DFT results

orthorhombic ordered Hg0.5Cd0.5Se [Pmn2_1]
functional: r²SCAN+rVV10
minimum cadmium–selenium bond distance d_min: 2.64 Å
minimum mercury–selenium bond distance d_min: 2.66 Å

Sr3Al5 [P63/mmc]
functional: r2SCAN
reflectance at 450 nm: 53 %
reflectance at 550 nm: 53 %
reflectance at 633 nm: 55 %
reflectance at 650 nm: 54 %

SiO2 [P213]
functional: r2SCAN
energy separation between the two highest valence bands: 0.00 eV

orthorhombic Ca7Bi3N2 [Cmmm]
functional: r²SCAN+rVV10
unscreened Drude plasma energy: 2.03 eV
lowest of the three principal unscreened plasma energies: 1.51 eV
lowest plasmon energy: 0.96 eV
spectral width of the transmission window above the plasmon: 0.00 eV
opaque-surface solar absorptance α_sol: 70 %
light transmittance τ_v of a 10 nm layer: 60 %

monoclinic Pt3Te2 [C2/c]
functional: r2SCAN
ε_2^inter(3 eV): 14
ε_2^inter(5 eV): 9.5

C4H4O2N2 [P21/c]
functional: r²SCAN+rVV10
average atomic basin volume of carbon from Bader analysis: 9.8 Å³
average atomic basin volume of hydrogen from Bader analysis: 4.9 Å³
average atomic basin volume of oxygen from Bader analysis: 16.8 Å³
average atomic basin volume of nitrogen from Bader analysis: 8.8 Å³

Cs3InBr6 [P42/m]
functional: r2SCAN
r2SCAN band gap before spin-orbit correction: 3.18 eV

tetragonal Ac2MgN2I2 [I4/mmm]
functional: HSE06
calculated E_g^dir: 1.98 eV
calculated band gap including spin-orbit coupling: 1.44 eV
calculated min. direct gap (incl. SOC): 1.93 eV

La2BiTe [R-3m]
functional: r²SCAN+rVV10
reflectance at 450 nm: 35 %
reflectance at 550 nm: 31 %
reflectance at 633 nm: 31 %
reflectance at 650 nm: 30 %

orthorhombic Y3Pt [Cmcm]
functional: r2SCAN
worst-axis resistivity scaling figure of merit ρ_0 × λ: 46.1 ×10⁻¹⁶ Ω m²
transport spin polarization P_t: -1 %

ZnNiFeF6 [P42nm]
functional: r²SCAN+U
elastic tensor component C11: 137 GPa
elastic tensor component C12: 108 GPa
elastic tensor component C13: 96.1 GPa
elastic tensor component C33: 200 GPa
elastic tensor component C44: 37.4 GPa
elastic tensor component C66: 89.7 GPa

Ag3AsO4 [R3c]
functional: r2SCAN
effective mass of holes in the a–b plane: 2.4 m_e
hole mass parallel to the c-axis: 2.5 m_e